Calculated properties

Co1 Ni1 Zn2 (P4/mmm)
functional: optB88-vdW
remark: without LO-TO splitting
highest optical phonon frequency at Γ: 272 1/cm

Co7 Ni1 Ti4 (P2/m)
functional: GGA-PBEsol
mean density of states in a window of roughly ±0.4 eV centred on EF: 1.382 states/eV per atom

F6 Ni1 Zr1 (Fm-3m)
functional: AM05
largest local spin magnetic moment μ_spin: 1.702 μ_B

As1 Cd1 Ge1 Sb1 (Cc), biaxially strained by -1% in the (100) plane
functional: PBE0-1/3
strain energy: 2.308 meV/atom
⟨σ∥⟩ (tension positive): -1.332 GPa

Al3 Ga2 Ta1 (P-4m2), using the HfGa2Al3 cell parameters
functional: HISS
remark: without LO-TO splitting
highest optical phonon frequency at Γ: 331 1/cm

Al2 Au1 Y1 Zn1 (I4mm), using the YCuZnAl2 cell parameters
functional: HSE06
calculated E_gap: 0.00 eV

ordered Hf0.5Ti1.5Ge (I4mm)
functional: optB88-vdW
mean density of states in a window of roughly ±0.2 eV centred on EF: 0.975 states/eV per atom

Li2 Nb1 O6 Ta1 (Imm2)
functional: MACE-MPA-0 (machine-learned potential)
remark: without LO-TO splitting
highest optical phonon frequency at Γ: 910 1/cm